DFT results

r²SCAN+rVV10 gives TaNi$_3$(010) on LiPd(10-10) an interfacial work of separation of 3.82 J m⁻², a shortest nearest-neighbor distance across the interface of 2.28 Å and a work function of TaNi$_3$ minus that of LiPd of -0.04 eV. r²SCAN+rVV10 predicts that InGaP$_2$(100) [zincblende (110)] on gadolinium indate (11-20) has an interfacial work of separation of 1.05 J m⁻², a shortest nearest-neighbor distance across the interface of 1.90 Å and a dipole potential step across the interface of 0.87 eV. DFT-r2SCAN gives interstitial hydrogen at the interface between SiO$_2$ and Si(001), in a structural model that includes a dimer (2D concentration of 1.69×10¹⁴ atoms per cm²) (remark: energies inside the oxide are probably several eV too high; an idealized interface; this method failed its lab check) an interstitial site energy in the bulk-like region of Si, referenced to the main interfacial site of 0.79 eV, an E(interstitial at interface) − E(main interface site) of 0.00 eV, an energy of the dopant on an interfacial O site with respect to the main interface site of 0.00 eV, a relative energy (O site in bulk-like SiO$_2$ vs. main interface site) of 1.29 eV and an energy of an interstitial in bulk SiO$_2$ relative to the main interface site of 1.38 eV. r²SCAN+rVV10 gives NdGa$_2$(10-12) on aluminum fluoride (11-20) a shortest nearest-neighbor distance across the interface of 2.18 Å and a dipole potential step across the interface of -1.35 eV. HSE06+SOC predicts that InAs/In0.5Al0.5As0.5625Sb0.4375 on InAs(001) has a conduction band step from InAs to In$_{0.5}$Al$_{0.5}$As$_{0.5625}$Sb$_{0.4375}$ of 0.837 eV, a valence band step from In$_{0.5}$Al$_{0.5}$As$_{0.5625}$Sb$_{0.4375}$ to InAs of -0.112 eV, a calculated band gap of InAs of 0.300 eV and a calculated band gap of In$_{0.5}$Al$_{0.5}$As$_{0.5625}$Sb$_{0.4375}$ of 1.024 eV. DFT-r2SCAN gives MgIn/O-terminated diamond(001) a γ$_{int}$ of -5.64 J m⁻². r²SCAN+rVV10 gives platinum(100) on AlGaN$_2$(010) [wurtzite (10-10)] (remark: this method failed a lab check: work of separation) an interfacial work of separation of 3.00 J m⁻². DFT-r2SCAN predicts that a-BTaO$_4$/1L tungsten disulfide (remark: a learned potential made the glass; this method failed its lab check) has a mass density of the insulator of 4.902 g/cm³ and a high-frequency dielectric constant of the insulator of 3.141. r²SCAN with HSE06 band edges predicts that crystalline Cr on amorphous Al2O3 with 2 O/nm² between them (remark: a learned potential made the glass; doubtful) has an E$_F$ − E$_v$ at the interface of 4.015 eV. r²SCAN+rVV10 with HSE06 band edges gives a magnesium germanium arsenide (110)/digallium pentatelluride (101) heterostructure a valence band step from Ga$_2$Te$_5$ to MgGeAs$_2$ of 0.44 eV and a conduction band step from Ga$_2$Te$_5$ to MgGeAs$_2$ of 0.46 eV. r²SCAN with HSE06 band edges predicts that the interface between iron monosilicide and a-HfO$_2$ (remark: a learned potential made the glass; doubtful) has an E$_F$ − E$_v$ at the interface of 3.703 eV. r²SCAN+rVV10 predicts that cesium hexachloroplatinate (111) on hexagonal molybdenum ditelluride (0001) has an interfacial work of separation of 0.27 J m⁻², a shortest nearest-neighbor distance across the interface of 3.87 Å and a dipole potential step across the interface of -0.22 eV. r²SCAN+rVV10 with HSE06 band edges predicts that an arsenene/MgAl$_2$Se$_4$ heterobilayer has a conduction band step from MgAl$_2$Se$_4$ to arsenene of -0.303 eV. r²SCAN+rVV10 predicts that diyttrium carbide (0001) on dimolybdenum nitride (001) has an interfacial work of separation of 2.94 J m⁻², a shortest nearest-neighbor distance across the interface of 2.51 Å and a work function of Y$_2$C minus that of Mo$_2$N of 0.33 eV. r²SCAN+rVV10 predicts that Im-3m Cr(100) on P63/mmc V2AlC(0001) has an interfacial work of separation of 3.88 J m⁻², a shortest nearest-neighbor distance across the interface of 2.40 Å and a work function of Cr minus that of V$_2$AlC of -1.05 eV. r²SCAN with HSE06 band edges gives chromium/boron phosphide (110) (remark: this method failed a lab check: a barrier's change between two contacts on one III–V crystal; this method failed a lab check: a barrier's change between two nitrides or other such compounds on Si or Ge) an E$_c$ − E$_F$ at the interface of 0.98 eV and an E$_F$ − E$_v$ at the interface of 0.97 eV. DFT-r2SCAN gives the interface between La$_3$Pt and a-HfO$_2$ (remark: a learned potential made the glass; this method failed a lab check: effective work function on HfO₂) an effective gate work function φ$_m$,eff of 3.299 eV. r²SCAN+rVV10 gives Fm-3m TiN(100) on Fd-3m Si(100) a shortest nearest-neighbor distance across the interface of 1.84 Å and a dipole potential step across the interface of -1.95 eV. HSE06+SOC gives In$_{0.25}$Al$_{0.75}$As$_{0.4375}$P$_{0.5625}$/In$_{0.4375}$Al$_{0.5625}$P, (001) orientation, at the in-plane lattice constant of GaAs a conduction band step from In$_{0.25}$Al$_{0.75}$As$_{0.4375}$P$_{0.5625}$ to In$_{0.4375}$Al$_{0.5625}$P of -0.017 eV, a valence band step from In$_{0.4375}$Al$_{0.5625}$P to In$_{0.25}$Al$_{0.75}$As$_{0.4375}$P$_{0.5625}$ of 0.177 eV, a calculated band gap of In$_{0.25}$Al$_{0.75}$As$_{0.4375}$P$_{0.5625}$ of 2.017 eV and a calculated band gap of In$_{0.4375}$Al$_{0.5625}$P of 2.177 eV. r²SCAN+rVV10 with HSE06 band edges predicts that a copper indium telluride (110)/zinc telluride (110) heterostructure has a valence band step from ZnTe to CuInTe$_2$ of 0.39 eV. r²SCAN+rVV10 predicts that Ga(010) on Ta2C(01−11) (anti-CdI2 structure) (remark: this method failed its lab check) has an interfacial work of separation of 2.59 J m⁻², an adhesion work (no more than twice the surface energy of the metal) of 2.59 J m⁻² and a θ$_c$ of 16 °. DFT-r2SCAN gives P-for-Ge substitution at the Al/Ge interface, Al(001) on Ge(001) (2D concentration of 1.55×10¹⁴ atoms per cm²) (remark: an idealized interface; this method failed its lab check) an electron Schottky barrier height of 0.13 eV and a p-type Schottky barrier height of 0.22 eV. r²SCAN+rVV10 predicts that Pm-3m ErMg(100) on P-4m2 InGaAs2(001) [zincblende (100)] has a shortest nearest-neighbor distance across the interface of 2.67 Å and a dipole potential step across the interface of -1.28 eV. Measurements on the interface of InP with GaAs find a conduction band offset of 0.43 eV (in size). r²SCAN+rVV10 with dielectric-dependent hybrid r²SCAN band edges predicts that a gallium arsenide (110)/indium phosphide (110) heterostructure (remark: this method missed its lab check) has a conduction band step from InP to GaAs of 0.19 eV. r²SCAN+rVV10 with HSE06 band edges gives a zinc(0001)/hafnium silicate (100) stack an E$_c$ − E$_F$ at the interface of 1.94 eV. r²SCAN+rVV10 with HSE06 band edges predicts that Cmcm InBr(010) on Fm-3m PbS(100) has a valence band step from PbS to InBr of 0.00 eV. r²SCAN+rVV10 gives F-43m AlP(110) on F-43m AlAs(110) an interfacial work of separation of 2.11 J m⁻², a distance between the closest film and substrate atoms of 2.38 Å and a potential energy step across the interfacial dipole layer of 0.01 eV. r²SCAN with HSE06 band edges gives ScNiGa2 on ZnO(0001) (remark: this method failed its lab check) an E$_c$ − E$_F$ at the interface of -0.91 eV and an E$_F$ − E$_v$ at the interface of 3.41 eV. DFT-r2SCAN predicts that a-Mg$_{0.6}$P$_{0.4}$O$_{1.6}$/silicon (remark: a learned potential made the glass; this method failed its lab check) has a mass density of the insulator of 2.549 g/cm³ and a high-frequency dielectric constant of the insulator of 2.292. DFT-r2SCAN predicts that MoNi3 on Si(111) has a γ$_{int}$ of -0.48 J m⁻². r²SCAN+rVV10 with HSE06 band edges gives an AlGaAs$_2$(100) [zincblende (110)]/sodium bismuthate (0001) heterostructure a valence band step from NaBiO$_3$ to AlGaAs$_2$ of 2.11 eV and a conduction band step from NaBiO$_3$ to AlGaAs$_2$ of 1.22 eV. dielectric-dependent PBE0 predicts that a-Er$_{0.9}$Si$_{0.1}$O$_{1.13}$N$_{0.28}$/gallium nitride (remark: a learned potential made the glass; 4f levels left out) has a calculated insulator band gap of 4.185 eV.